{"compound": "B2 cobalt monoaluminide", "space_group": "Pm-3m", "method": "DFT (PBEsol)", "V/N [A^3/atom]": 11.2}
{"compound": "SnSi5", "space_group": "I-4m2", "system": "under biaxial strain of -3% in the (001) plane", "method": "GFN1-xTB (tight binding)", "V/N [A^3/atom]": 22.7}
{"compound": "wurtzite gallium mononitride", "space_group": "P6_3mc", "system": "uniaxial [0001] strain of -3%", "method": "DFT (LDA)", "elastic strain energy [meV per atom]": 11.35, "uniaxial stress (tension positive) [GPa]": -10.68}
{"compound": "w-boron nitride", "space_group": "P6_3mc", "system": "shear strain of +0.75% between the [11-20] and [0001] directions", "method": "non-SCC DFTB (tight binding)", "m_e* [m_e]": 0.72}
{"compound": "zinc-blende CdTe", "space_group": "F-43m", "system": "-3% uniaxial strain along [001]", "experiment": "unstrained CdTe (F-43m): band gap 1.4 eV (298 K, direct)", "method": "DFT (PBE)", "computed band gap [eV]": 0.51}
{"compound": "3C-carborundum", "system": "uniaxial [001] strain of +1%", "experiment": "unstrained SiC (3C, F-43m): hole mass 0.45 m_e", "method": "DFT (PBE)", "orientationally averaged effective hole mass (harmonic average) [m_e]": 0.489, "elastic strain energy [meV per atom]": 1.041, "uniaxial stress (tension positive) [GPa]": 3.252}
{"compound": "Sr4Cl7F", "space_group": "P-43m", "method": "DFT (PBEsol)", "remark": "doubtful", "orientationally averaged effective hole mass (harmonic average) [m_e]": 1.191}
{"compound": "hexagonal WC", "space_group": "P-6m2", "system": "-2.4% uniaxial strain along [0001]", "experiment": "unstrained WC (P-6m2): band gap 0 eV (a metal, no gap)", "method": "DFT (r2SCAN)", "computed band gap [eV]": 0.00}
{"compound": "NbSiC2", "space_group": "P-4m2", "method": "revPBE", "remark": "doubtful: it includes the strain energy of another functional's geometry", "E_f [eV atom⁻¹]": 0.20}
{"compound": "SnH2", "space_group": "I4/mmm", "method": "WC", "density of states within about 0.2 eV of the Fermi energy [states/eV per atom]": 0.222, "Fermi velocity averaged over the Fermi surface [10⁵ m/s]": 10.77}
{"compound": "NbVSi", "space_group": "P3m1", "method": "DFT (PBE)", "density of states within about 0.2 eV of the Fermi energy [states/eV per atom]": 0.642, "Fermi velocity averaged over the Fermi surface [10⁵ m/s]": 4.192}
{"compound": "Ge5Si", "space_group": "P3m1", "system": "+0.75% biaxial strain in the (11-20) plane", "method": "PBE0", "computed minimum direct band gap [eV]": 1.653}
{"compound": "TaNbRu2", "space_group": "P4/mmm", "method": "MACE-MPA-0 (machine-learned potential)", "Voigt–Reuss–Hill shear modulus [GPa]": 65.35, "modulus of elasticity (Hill average) [GPa]": 177.0, "stiffness matrix element C11 [GPa]": 324.1, "stiffness matrix element C12 [GPa]": 121.7, "stiffness matrix element C13 [GPa]": 143.0, "stiffness matrix element C33 [GPa]": 360.4}
{"compound": "Tl2SiF6", "space_group": "Fm-3m", "system": "on the lattice of K2SiF6", "method": "DFT (PBEsol)", "orientationally averaged effective hole mass (harmonic average) [m_e]": 1.005}
{"compound": "Ga2AlAs2Sb", "space_group": "I-4m2", "method": "optB88-vdW", "V/N [A^3/atom]": 26.1}
{"compound": "MoRu2Al", "space_group": "P4/mmm", "method": "SevenNet-0 (machine-learned potential)", "E_f [eV atom⁻¹]": -0.43}